First-principles data

We ran GW (G0W0 from PBEsol) on ScBiO4 [C2/c] and found that its calculated min. direct gap is 2.271 eV. We ran r2SCAN meta-GGA on Hf$_{5}$BN$_{4}$ [I4/m] and found that its frequency of the lowest Γ-point optical mode (negative values denote imaginary frequencies) is 124.2 cm^-1.